C16H20O3S (Cc) by r²SCAN+rVV10 -> electrons per atom (filled shells, S 3p) 1.6, band centre from the valence band top (filled shells, S 3p) -7.15 eV
Cs2As2OF10 (P21/m) by r2SCAN -> nearest neighbours (As–F) 1.74 Å, nearest neighbours (As–O) 1.77 Å, nearest neighbours (Cs–F) 3.12 Å
lanthanum cobalt phosphide LaCoP (I41md) by r2SCAN -> magnetic moment 0.34 μB/atom
Ti2BiAs (P63/mmc) by r2SCAN -> resistivity times mean free path along worst axis 36.2 ×10⁻¹⁶ Ω m²